DFT results

Q: What does DFT (PBEsol) give for the (11-20) surface of Pb3C2Ge (P3m1) (3.9 Å film)?
A: The average nearest-neighbor distance ⟨dNN⟩ is 2.144 Å, the slab thickness d between the centres of the outermost atoms is 3.683 Å and the minimum distance between any two atoms is 1.902 Å.

Q: What does r2SCAN meta-GGA give for a (010) slab of PbZnO2 (P21/m) (d_slab = 16.5 Å)?
A: The average nearest-neighbor distance ⟨dNN⟩ is 1.987 Å, the slab thickness d between the centres of the outermost atoms is 13.58 Å and the minimum distance between any two atoms is 1.798 Å.

Task: estimate the DFT (PBEsol) result for a (001) slab of PdSi (Pmmn) (d_slab = 15.0 Å).
Answer: average nearest-neighbor distance ⟨dNN⟩ 2.440 Å, slab thickness d between the centres of the outermost atoms 13.13 Å and minimum distance between any two atoms 2.368 Å

Q: What does DFT (PBEsol) give for the (110) surface of Heusler LiPd2Ge (Fm-3m) (8.5 Å film)?
A: The average nearest-neighbor distance ⟨dNN⟩ is 2.528 Å, the slab thickness d between the centres of the outermost atoms is 7.184 Å and the minimum distance between any two atoms is 2.472 Å.

Task: estimate the DFT (PBEsol) result for the (010) surface of Si4C3Ge (Cm) (4.8 Å film).
Answer: average nearest-neighbor distance ⟨dNN⟩ 1.906 Å, slab thickness d between the centres of the outermost atoms 4.645 Å and minimum distance between any two atoms 1.785 Å

Q: What does DFT (PBEsol) give for the (100) surface of FeB-type TiSi (Pnma) (9.7 Å film)?
A: The average nearest-neighbor distance ⟨dNN⟩ is 2.441 Å, the slab thickness d between the centres of the outermost atoms is 8.065 Å and the minimum distance between any two atoms is 2.366 Å.

Task: estimate the DFT (PBEsol) result for a (11-20) slab of MgTiNi2Bi2 (R3m) (d_slab = 4.3 Å).
Answer: average nearest-neighbor distance ⟨dNN⟩ 2.425 Å, slab thickness d between the centres of the outermost atoms 2.924 Å and minimum distance between any two atoms 2.235 Å

Q: What does DFT (PBE) give for a (010) slab of CoFe (Amm2) (d_slab = 8.0 Å)?
A: The average nearest-neighbor distance ⟨dNN⟩ is 2.409 Å, the slab thickness d between the centres of the outermost atoms is 6.130 Å and the minimum distance between any two atoms is 2.367 Å.

Task: estimate the DFT (PBEsol) result for a (010) slab of NbWGeSi3 (Amm2) (d_slab = 9.2 Å).
Answer: average nearest-neighbor distance ⟨dNN⟩ 2.588 Å, slab thickness d between the centres of the outermost atoms 7.375 Å and minimum distance between any two atoms 2.495 Å

Task: estimate the PBE+D3(BJ) result for an ultrathin sheet of NiBr2 (R-3m) (4-layer-thick film).
Answer: average nearest-neighbor distance ⟨dNN⟩ 2.529 Å, thickness excluding van der Waals radii 20.98 Å and mean interlayer spacing ⟨d⟩ 6.050 Å

Q: What does DFT (PBEsol) give for a (110) slab of B2 RuAl (d_slab = 6.3 Å)?
A: The average nearest-neighbor distance ⟨dNN⟩ is 2.561 Å, the slab thickness d between the centres of the outermost atoms is 4.189 Å and the minimum distance between any two atoms is 2.552 Å.

Q: What does DFT (PBEsol) give for a (11-20) slab of AuCuSn2 (P-6m2) (d_slab = 10.6 Å)?
A: The average nearest-neighbor distance ⟨dNN⟩ is 2.603 Å, the slab thickness d between the centres of the outermost atoms is 8.522 Å and the minimum distance between any two atoms is 2.424 Å.

Q: What does DFT (PBEsol) give for a (11-20) slab of MnFe2Co (P3m1) (d_slab = 4.9 Å) (remark: doubtful)?
A: The average nearest-neighbor distance ⟨dNN⟩ is 2.298 Å, the slab thickness d between the centres of the outermost atoms is 3.422 Å and the minimum distance between any two atoms is 2.285 Å.

Task: estimate the DFT (PBE) result for a (010) slab of ZrTa4C5 (Immm) (d_slab = 9.0 Å).
Answer: average nearest-neighbor distance ⟨dNN⟩ 2.167 Å, slab thickness d between the centres of the outermost atoms 6.872 Å and minimum distance between any two atoms 2.055 Å

Q: What does DFT (PBEsol) give for an ultrathin sheet of Mo2SeS2Te?
A: The average nearest-neighbor distance ⟨dNN⟩ is 2.460 Å, the thickness excluding van der Waals radii is 3.548 Å, the cell length a is 3.260 Å, the lattice parameter b is 5.613 Å, the mean bond length at the S site for 3-fold coordination is 2.396 Å and the mean bond length at the Se site for 3-fold coordination is 2.517 Å.

Q: What does DFT (PBE) give for a (100) slab of CoNiSi (Pmn21) (d_slab = 3.7 Å)?
A: The average nearest-neighbor distance ⟨dNN⟩ is 2.340 Å, the slab thickness d between the centres of the outermost atoms is 2.356 Å and the minimum distance between any two atoms is 2.272 Å.